First-principles data

With r2SCAN meta-GGA, we obtain for InTaO4 in Pnc2 an index of refraction for a-polarized light of 2.162, a nb of 2.162 and a n (E ∥ c) of 2.084.

With r2SCAN and r2SCAN+rVV10, we obtain for TbTlP2Se6 in P21, #4 a nb of 2.728, a n for E ∥ (θ = 61° from z, φ = 180° from x) of 2.728 and a n for E ∥ (θ = 29° from z, φ = 0° from x) of 2.771.

Calculations on SrNbO2N (strontium niobium oxynitride) in Ima2, #46 with r2SCAN meta-GGA yield an index of refraction for a-polarized light of 2.333, a nb of 2.460 and a n (E ∥ c) of 2.496.

Calculations on SrC2O2N2 (strontium cyanate) in R3c, #161 with r2SCAN meta-GGA yield a n (E ⊥ c) of 1.827 and a n (E ∥ c) of 1.530.

With r2SCAN and r2SCAN+rVV10, we obtain for defect chalcopyrite In2HgTe4 a n (E ⊥ c) of 3.127 and a n (E ∥ c) of 3.096.

Calculations on YCu2ScO2Se2 in P4mm with r2SCAN meta-GGA yield a n (E ⊥ c) of 2.861 and a n (E ∥ c) of 2.671.

Calculations on C16H14K2N6O5 in C2, #5 with r2SCAN meta-GGA yield a nb of 1.575, a n for E ∥ (θ = 32° from z, φ = 0° from x) of 1.621 and a n for E ∥ (θ = 58° from z, φ = 180° from x) of 1.711.

Calculations on ordered Cd0.8Zn0.2Te in R3m, #160 with r2SCAN and r2SCAN+rVV10 yield a n (E ⊥ c) of 2.755 and a n (E ∥ c) of 2.763.

With r2SCAN meta-GGA, we obtain for Ca(SCN)2·4H2O in P3221, #154 a n (E ⊥ c) of 1.638 and a n (E ∥ c) of 1.633.

Calculations on Cd4Te3S in Pmm2 with r2SCAN and r2SCAN+rVV10 yield an index of refraction for a-polarized light of 2.676, a nb of 2.681 and a n (E ∥ c) of 2.662.

With r2SCAN meta-GGA, we obtain for Zn2GeSe4 in I-42m a n (E ⊥ c) of 2.566 and a n (E ∥ c) of 2.633.

Calculations on ordered MgTe0.75S0.25 in Pmm2, #25 with r2SCAN meta-GGA yield an index of refraction for a-polarized light of 2.187, a nb of 2.188 and a n (E ∥ c) of 2.186.

With r2SCAN meta-GGA, we obtain for chalcopyrite CuBS2 a n (E ⊥ c) of 2.806 and a n (E ∥ c) of 2.758.

Calculations on SrBaSi4O4N4 in P1, #1 with r2SCAN meta-GGA yield a n for E ∥ (θ = 74° from z, φ = 161° from x) of 1.805, a n for E ∥ (θ = 57° from z, φ = 60° from x) of 1.846 and a n for E ∥ (θ = 38° from z, φ = −87° from x) of 1.862.

With r2SCAN meta-GGA, we obtain for Ag3SnF7 (silver tin fluoride) in Cm, #8 a n for E ∥ (θ = 74° from z, φ = 180° from x) of 1.703, a n for E ∥ (θ = 16° from z, φ = 0° from x) of 1.706 and a nb of 1.709.

With r2SCAN meta-GGA, we obtain for CaBi2PdO6 in R3 a n (E ⊥ c) of 2.632 and a n (E ∥ c) of 2.532.